Calculated properties

Formula & Case & Functional & Remark & Result \\
\hline
gaseous YI & name: yttrium monoiodide & CCSD(T)//ωB97X-D3(BJ) & not checked against measurements & vertical IP 6.49 eV; IP_ad 6.52 eV; AEA 0.82 eV \\
gaseous Rh(acac)(C2H4)2 & name: (acetylacetonato)bis(ethylene)rhodium & PBE0-D3(BJ)//ωB97X-D3(BJ) & not checked against measurements & vertical IP 7.25 eV; IP_ad 7.05 eV; AEA 0.33 eV; vertical detachment energy of the anion 2.45 eV \\
gaseous AlHMe & name: hydrido(methyl)aluminium & CCSD(T)//ωB97X-D3(BJ) & not checked against measurements & vertical IP 7.38 eV; vertical electron affinity 0.68 eV; AEA 1.00 eV; vertical detachment energy of the anion 1.25 eV \\
gaseous Ru(OAc)2 & name: bis(acetato)ruthenium & B2GP-PLYP-D3(BJ)//ωB97X-D3(BJ) & not checked against measurements & vertical IP 8.08 eV; IP_ad 7.85 eV; vertical electron affinity 1.10 eV; AEA 1.19 eV; vertical detachment energy of the anion 1.30 eV \\
gaseous MoSF3 & name: trifluorosulfidomolybdenum & r2SCAN-D4//ωB97X-D3(BJ) & not checked against measurements & vertical IP 8.65 eV; IP_ad 8.37 eV; vertical electron affinity 1.79 eV; AEA 2.40 eV; vertical detachment energy of the anion 2.77 eV \\
gaseous ZrCl2(OMe) & name: dichloro(methoxo)zirconium & r2SCAN-D4//ωB97X-D3(BJ) & not checked against measurements & vertical IP 7.32 eV; IP_ad 7.08 eV; vertical electron affinity 0.66 eV; AEA 0.79 eV; vertical detachment energy of the anion 0.83 eV \\
gaseous MnCl(CO)2 & name: dicarbonylchloromanganese & CCSD(T)//ωB97X-D3(BJ) & not checked against measurements & vertical IP 7.23 eV; IP_ad 6.77 eV; vertical electron affinity 1.13 eV \\
gaseous RhMeF & name: fluoro(methyl)rhodium & B2GP-PLYP-D3(BJ)//ωB97X-D3(BJ) & not checked against measurements; spin-contaminated & vertical IP 9.19 eV; vertical electron affinity 1.27 eV \\